hexagonal MgAgBi in P6<sub>3</sub>mc
functional: DFT-PBEsol
density of states N(E) averaged over approximately E<sub>F</sub> ± 0.2 eV: 0.238 states/eV per atom
polycrystalline shear modulus in the Voigt-Reuss-Hill approximation: 11.28 GPa
E<sub>VRH</sub>: 31.68 GPa
elastic stiffness c11: 77.67 GPa
elastic stiffness c12: 60.16 GPa
elastic stiffness c13: 36.17 GPa